DFT results

ordered In0.25Ga0.75As [P-43m, cubic], neutral As self-interstitial, 32-atom simulation cell by LDA (remark: doubtful: the moment doesn't fit the electron count, so bands are partly filled on this k-mesh) => net μ_spin per cell 0.823 Bohr magnetons, maximum local spin moment 0.255 Bohr magnetons
rhombohedral KNbO3, Ir dopant on a Nb site, 1/9 substitution by r²SCAN => net μ_spin per cell 2 Bohr magnetons, maximum local spin moment 0.778 Bohr magnetons
HfSnS4 [P-3m1], Bi substituting for Sn, 1 in 4 by HSEsol (remark: doubtful) => net μ_spin per cell 0.500 Bohr magnetons, maximum local spin moment 0.057 Bohr magnetons
TiSnS2Se2 [P3m1], Cl substituting for S (next to 3 Sn), 1 in 8 by r2SCAN+rVV10 (remark: doubtful) => net μ_spin per cell 0.333 Bohr magnetons, maximum local spin moment 0.123 Bohr magnetons
chalcopyrite MgSiN2, neutral Si vacancy defect, 32-atom simulation cell by PBE+D4 => net μ_spin per cell 4 Bohr magnetons, maximum local spin moment 0.862 Bohr magnetons
ordered W0.5Mo0.5O3 [P4mm, tetragonal], N dopant on an O site (next to 1 W), 16.7% N doping by r²SCAN => net μ_spin per cell 1 Bohr magnetons, maximum local spin moment 0.490 Bohr magnetons
calcite-type ScBO3, N dopant on an O site, 16.7% N doping by PBE+D2 => net μ_spin per cell 1 Bohr magnetons, maximum local spin moment 0.689 Bohr magnetons
ScTaS6 [Pm, monoclinic], neutral Sc vacancy defect, 32-atom simulation cell by LDA (remark: doubtful) => net μ_spin per cell 0.172 Bohr magnetons, maximum local spin moment 0.050 Bohr magnetons
Mg2Zr3O8 [P63mc, hexagonal], neutral antisite Mg on the Zr sublattice, 26-atom simulation cell by rSCAN => net μ_spin per cell 2 Bohr magnetons, maximum local spin moment 0.673 Bohr magnetons
In2AlGaO6 [R3], Pb substituting for Al, 1 in 4 by r2SCAN+D3(BJ) => net μ_spin per cell 0.926 Bohr magnetons, maximum local spin moment 0.225 Bohr magnetons
Hf2GeSiO8 [I-4], Nb substituting for Hf (site 2 of 2), 1 in 4 by revPBE => net μ_spin per cell 1 Bohr magnetons, maximum local spin moment 0.753 Bohr magnetons
FePCl [Pmn21, orthorhombic], S dopant on a Cl site, 12.5% S doping by PBE => net μ_spin per cell 1 Bohr magnetons, maximum local spin moment 0.593 Bohr magnetons
ZnV2O6 [C2], Ti substituting for V, 1 in 8 by r²SCAN => net μ_spin per cell 1 Bohr magnetons, maximum local spin moment 0.387 Bohr magnetons
K2TaNbO6 [P4/mmm, tetragonal], neutral H at an interstitial site, 40-atom simulation cell by r²SCAN => net μ_spin per cell 0.999 Bohr magnetons, maximum local spin moment 0.642 Bohr magnetons
ordered MgSe0.4Te0.6 [C2/m, monoclinic], neutral Mg vacancy defect (site 3 of 3), 40-atom simulation cell by r²SCAN (remark: doubtful: the moment doesn't fit the electron count, so bands are partly filled on this k-mesh) => net μ_spin per cell 0.777 Bohr magnetons, maximum local spin moment 0.075 Bohr magnetons
NaH2N [Fddd, orthorhombic], C dopant on a N site, 1/8 substitution by AM05 => net μ_spin per cell 0.999 Bohr magnetons, maximum local spin moment 0.393 Bohr magnetons
Sr2NiWO6 [I4/m, tetragonal], Nb dopant on a W site, 1/4 substitution by PBEsol => net μ_spin per cell 7.001 Bohr magnetons, maximum local spin moment 1.455 Bohr magnetons
CdSeO3 [Pnma], Sb substituting for Se, 25% Sb by PBEsol+D3(BJ) => net μ_spin per cell 1 Bohr magnetons, maximum local spin moment 0.207 Bohr magnetons
Hf3ZrS7Se [P1, triclinic], vanadium dopant on a Hf site (site 2 of 3), 1/6 substitution by PBEsol (remark: doubtful) => net μ_spin per cell 1.004 Bohr magnetons, maximum local spin moment 1.085 Bohr magnetons
Si6CN7 [P1, triclinic], short dopant–dopant distance by PBEsol0 (remark: doubtful) => net μ_spin per cell 2 Bohr magnetons
In2Ga3AlN6 [P3m1], neutral N vacancy (site 3 of 6), 48-atom cell by r2SCAN+rVV10 (remark: doubtful) => net μ_spin per cell 0.250 Bohr magnetons, maximum local spin moment 0.010 Bohr magnetons
wolframite-type ZnWO4, vanadium dopant on a W site, 1/4 substitution by PBE => net μ_spin per cell 0.999 Bohr magnetons, maximum local spin moment 0.119 Bohr magnetons
GeSiN2O [Cm], Bi substituting for Ge, 16.7% Bi by PBE => net μ_spin per cell 0.999 Bohr magnetons, maximum local spin moment 0.258 Bohr magnetons
ZnS [R3m, rhombohedral], As dopant on a S site (site 1 of 3), 1/12 substitution by HSE06 (remark: doubtful) => net μ_spin per cell 0.000 Bohr magnetons, maximum local spin moment 0.000 Bohr magnetons